formula; symmetry; case; method; remark; result
beta-gallium oxide; C2/m, no. 12; fluorine dopant on an oxygen site (FO), threefold-coordinated O site with two octahedral Ga neighbors, +1 charge state, free-carrier scattering neglected, defect concentration 1 × 10²⁰ cm⁻³; HSE06 (partly with r²SCAN force constants) + T-matrix and Boltzmann transport; the same calculation in r2SCAN missed its lab check on dopants that give free carriers; "average phonon-defect relaxation rate 1/τ at 1.5 THz, mass mismatch only 0.00068 ns⁻¹; average phonon-defect relaxation rate 1/τ at 2 THz, mass mismatch only 0.0024 ns⁻¹; average phonon-defect relaxation rate 1/τ at 3 THz, mass mismatch only 0.0090 ns⁻¹; average phonon-defect relaxation rate 1/τ at 4 THz, mass mismatch only 0.050 ns⁻¹; average phonon-defect relaxation rate 1/τ at 6 THz, mass mismatch only 0.42 ns⁻¹"
aluminum nitride; -; cobalt dopant on an aluminum site (CoAl), defect conc. 1E20/cm3, q = -1, 3 unpaired e⁻, excl. free-carrier scattering; HSE06 (partly with r²SCAN force constants) + T-matrix and Boltzmann transport; "the same calculation in r2SCAN missed its lab check on dopants that give free carriers; leaves out scattering by the defect's spin or reorientation"; "average phonon-defect relaxation rate 1/τ at 2 THz, mass mismatch only 0.18 ns⁻¹; average phonon-defect relaxation rate 1/τ at 3 THz, mass mismatch only 1.1 ns⁻¹; average phonon-defect relaxation rate 1/τ at 4 THz, mass mismatch only 4.9 ns⁻¹; average phonon-defect relaxation rate 1/τ at 6 THz, mass mismatch only 74 ns⁻¹; average phonon-defect relaxation rate 1/τ at 8 THz, mass mismatch only 54 ns⁻¹; average phonon-defect relaxation rate 1/τ at 12 THz, mass mismatch only 45 ns⁻¹"
4H-SiC; P63mc; Y on Si's site, 4H polytype, quasi-cubic (k) Si site, charge -1, no free-carrier scattering, 1e20 defects/cm³; PBEsol (partly with r²SCAN force constants) + T-matrix and Boltzmann transport; "the same calculation in r2SCAN missed its lab check on dopants that give free carriers; from a small supercell, whose images affect the defect strongly"; "average phonon-defect relaxation rate 1/τ at 2 THz, mass mismatch only 0.47 ns⁻¹; average phonon-defect relaxation rate 1/τ at 3 THz, mass mismatch only 3.2 ns⁻¹; average phonon-defect relaxation rate 1/τ at 4 THz, mass mismatch only 17 ns⁻¹; average phonon-defect relaxation rate 1/τ at 6 THz, mass mismatch only 280 ns⁻¹; average phonon-defect relaxation rate 1/τ at 8 THz, mass mismatch only 79 ns⁻¹; average phonon-defect relaxation rate 1/τ at 12 THz, mass mismatch only 57 ns⁻¹"
aluminum arsenide; -; tantalum dopant on an aluminum site (TaAl), defect conc. 1E20/cm³, zero charge, 2 unpaired e⁻; HSE06 (partly with r²SCAN force constants) + T-matrix and Boltzmann transport; "the same calculation in r2SCAN missed its lab check; leaves out scattering by the defect's spin or reorientation"; "average phonon-defect relaxation rate 1/τ at 0.5 THz, mass mismatch only 0.074 ns⁻¹; average phonon-defect relaxation rate 1/τ at 1 THz, mass mismatch only 1.9 ns⁻¹; average phonon-defect relaxation rate 1/τ at 1.5 THz, mass mismatch only 28 ns⁻¹; average phonon-defect relaxation rate 1/τ at 2 THz, mass mismatch only 200 ns⁻¹; average phonon-defect relaxation rate 1/τ at 3 THz, mass mismatch only 45 ns⁻¹; average phonon-defect relaxation rate 1/τ at 4 THz, mass mismatch only 41 ns⁻¹"
cubic diamond (carbon); -; substitutional molybdenum dopant (MoC), q = -1, S = 1/2, n_def = 1 × 10²⁰ cm⁻³, no scattering by free electrons or holes; HSE06 (partly with r²SCAN force constants) + T-matrix and Boltzmann transport; "the same calculation in r2SCAN missed its lab check on dopants that give free carriers; leaves out scattering by the defect's spin or reorientation; rough, as its electronic state depends on the k-points; the force constants are rough"; "average phonon-defect relaxation rate 1/τ at 4 THz, mass mismatch only 3.1 ns⁻¹; average phonon-defect relaxation rate 1/τ at 6 THz, mass mismatch only 35 ns⁻¹; average phonon-defect relaxation rate 1/τ at 8 THz, mass mismatch only 540 ns⁻¹; average phonon-defect relaxation rate 1/τ at 12 THz, mass mismatch only 150 ns⁻¹; average phonon-defect relaxation rate 1/τ at 16 THz, mass mismatch only 67 ns⁻¹; average phonon-defect relaxation rate 1/τ at 24 THz, mass mismatch only 75 ns⁻¹"
diamond cubic Si; Fd-3m; Cu on Si's site, charge -1, no free-carrier scattering, 1e20 defects/cm³; HSE06 (partly with r²SCAN force constants) + T-matrix and Boltzmann transport; "the same calculation in r2SCAN missed its lab check on dopants that give free carriers; rough, as its electronic state depends on the k-points; the force constants are rough"; "average phonon-defect relaxation rate 1/τ at 1 THz, mass mismatch only 0.044 ns⁻¹; average phonon-defect relaxation rate 1/τ at 1.5 THz, mass mismatch only 0.26 ns⁻¹; average phonon-defect relaxation rate 1/τ at 2 THz, mass mismatch only 1.1 ns⁻¹; average phonon-defect relaxation rate 1/τ at 3 THz, mass mismatch only 17 ns⁻¹; average phonon-defect relaxation rate 1/τ at 4 THz, mass mismatch only 62 ns⁻¹; average phonon-defect relaxation rate 1/τ at 6 THz, mass mismatch only 31 ns⁻¹"
gallium arsenide; -; lanthanum dopant on a gallium site (LaGa), neutral, La relaxed off-center, defect concentration 1 × 10²⁰ cm⁻³; r²SCAN + T-matrix and Boltzmann transport; "this method missed its lab check; rough, as an atom is too loosely held to be harmonic"; "average phonon-defect relaxation rate 1/τ at 0.5 THz, mass mismatch only 0.011 ns⁻¹; average phonon-defect relaxation rate 1/τ at 1 THz, mass mismatch only 0.27 ns⁻¹; average phonon-defect relaxation rate 1/τ at 1.5 THz, mass mismatch only 3.4 ns⁻¹; average phonon-defect relaxation rate 1/τ at 2 THz, mass mismatch only 31 ns⁻¹; average phonon-defect relaxation rate 1/τ at 3 THz, mass mismatch only 15 ns⁻¹; average phonon-defect relaxation rate 1/τ at 4 THz, mass mismatch only 3.9 ns⁻¹"
indium gallium zinc oxide; R3m, no. 160; nitrogen dopant on an oxygen site (NO), ordered structure, O site coordinated by 3 Ga and 1 Zn, neutral charge state, 1 unpaired electron, defect concentration 1×10²⁰ cm⁻³; PBEsol (partly with r²SCAN force constants) + T-matrix and Boltzmann transport; "the same calculation in r2SCAN missed its lab check; leaves out scattering by the defect's spin or reorientation; the real, disordered material conducts heat much less well"; "average phonon-defect relaxation rate 1/τ at 0.5 THz, mass mismatch only 5e-06 ns⁻¹; average phonon-defect relaxation rate 1/τ at 1 THz, mass mismatch only 7.6e-05 ns⁻¹; average phonon-defect relaxation rate 1/τ at 1.5 THz, mass mismatch only 0.00038 ns⁻¹; average phonon-defect relaxation rate 1/τ at 2 THz, mass mismatch only 0.0010 ns⁻¹; average phonon-defect relaxation rate 1/τ at 3 THz, mass mismatch only 0.0035 ns⁻¹; average phonon-defect relaxation rate 1/τ at 4 THz, mass mismatch only 0.014 ns⁻¹"
corundum (alumina); -; nitrogen dopant on an oxygen site (NO), net charge -1 per defect, number density 1 x 10^20/cm^3, scattering by free charge carriers excluded; r²SCAN + T-matrix and Boltzmann transport; this method missed its lab check on dopants that give free carriers; "average phonon-defect relaxation rate 1/τ at 2 THz, mass mismatch only 0.00037 ns⁻¹; average phonon-defect relaxation rate 1/τ at 3 THz, mass mismatch only 0.0018 ns⁻¹; average phonon-defect relaxation rate 1/τ at 4 THz, mass mismatch only 0.0058 ns⁻¹; average phonon-defect relaxation rate 1/τ at 6 THz, mass mismatch only 0.030 ns⁻¹; average phonon-defect relaxation rate 1/τ at 8 THz, mass mismatch only 0.075 ns⁻¹; average phonon-defect relaxation rate 1/τ at 12 THz, mass mismatch only 2.1 ns⁻¹"